With DFT (PBE), we obtain for NbScSr2O6 (P4/mmm, #123) a heat of formation of -3.07 eV per atom.

With RPBE, we obtain for TaSiC2 (R3m, #160) a heat of formation of 0.04 eV per atom.

With DFT (PBE), we obtain for Ga2Cr3V3 (Pmm2, #25) a heat of formation of -0.11 eV per atom.

Calculations on CSn3 (P-4m2) with DFT (PBEsol) yield a heat of formation of 0.60 eV per atom.

Calculations on Al6WTa (P4/mmm, #123) with r2SCAN+SOC yield a heat of formation of -0.24 eV per atom.

Calculations on NiCoSi2 (P4/mmm, #123) with DFT (PBE) (remark: doubtful: it includes the strain energy of another functional's geometry) yield a heat of formation of -0.32 eV per atom.

Calculations on ZnCdMgO3 (Cm, #8) with DFT (PBE) yield a heat of formation of -1.68 eV per atom.

Calculations on KTiO3 (P4mm) with DFT (r2SCAN) (remark: doubtful: it includes the strain energy of another functional's geometry) yield a heat of formation of -2.45 eV per atom.

With DFT-LDA, we obtain for Al2TeSe (R3m) a heat of formation of -0.50 eV per atom.

Calculations on ZrHf2C3 (Cmcm, #63) with rev-vdW-DF2 (remark: doubtful: it includes the strain energy of another functional's geometry) yield a heat of formation of -1.10 eV per atom.

With DFT (PBEsol), we obtain for LuAP (R3m, #160) a heat of formation of -3.31 eV per atom.

With DFT (PBE), we obtain for SnGe6C (P3m1, #156) a heat of formation of 0.41 eV per atom.

With DFT (r2SCAN), we obtain for Ti2FeMnO6 (R3, #146) a heat of formation of -2.66 eV per atom.

With DFT (r2SCAN), we obtain for Sn2Cu3Ag3 (Pm, #6) (remark: doubtful: it includes the strain energy of another functional's geometry) a heat of formation of 0.10 eV per atom.

With LAK, we obtain for SnPd4Te5Se5 (P3m1) (remark: doubtful: it includes the strain energy of another functional's geometry) a heat of formation of -0.10 eV per atom.

With DFT (r2SCAN), we obtain for Ga2TeSe (P3m1, #156) (remark: doubtful: it includes the strain energy of another functional's geometry) a heat of formation of -0.54 eV per atom.

Calculations on Y3KS3TeSe (P-6, #174) with SevenNet-0 (machine-learned potential) yield a heat of formation of -1.37 eV per atom.

Calculations on HfCaH6 (C2/m, #12) with DFT-LDA yield a heat of formation of -0.56 eV per atom.

Calculations on Zn5S4Se (R3m, #160) with PET-MAD-S 1.6 (machine-learned potential) yield a heat of formation of -0.99 eV per atom.

With DFT (PBEsol), we obtain for Al6Co2Pt (Immm, #71) a heat of formation of -0.46 eV per atom.

With DFT (PBE), we obtain for MoV2TaCN3 (P3m1, #156) a heat of formation of -0.68 eV per atom.

With vdW-DF, we obtain for GaInAg2O4 (C2/m, #12) (remark: doubtful: it includes the strain energy of another functional's geometry) a heat of formation of -1.15 eV per atom.

With DFT (PBE), we obtain for NbTaTe8 (P422, #89) a heat of formation of -0.26 eV per atom.

With DFT (PBEsol), we obtain for Cd4SSe3 (Cm, #8) a heat of formation of -0.57 eV per atom.

With PET-OMAD-S (machine-learned potential), we obtain for NbTaN2 (Pm, #6) a heat of formation of -1.30 eV per atom.

With DFT (PBE), we obtain for In3Sb2As (I-4m2, #119) a heat of formation of -0.14 eV per atom.

Calculations on W2Si3C5 (R3m) with SCAN (remark: doubtful: it includes the strain energy of another functional's geometry) yield a heat of formation of 0.11 eV per atom.

Calculations on In2ZnCoLi4 (R3m, #160) with DFT (PBEsol) yield a heat of formation of -0.14 eV per atom.

With DFT (PBE), we obtain for NbTaSb2O10 (Pm, #6) (remark: doubtful: it includes the strain energy of another functional's geometry) a heat of formation of -1.96 eV per atom.

With rev-vdW-DF2, we obtain for GaTlCl2Br2 (C2/m, #12) a heat of formation of -1.06 eV per atom.

Calculations on BaK2S2 (P-3m1) with DFT (PBEsol) yield a heat of formation of -1.45 eV per atom.

With MACE-MPA-0 (machine-learned potential), we obtain for Ni2FeMo (Pmmm, #47) a heat of formation of 0.03 eV per atom.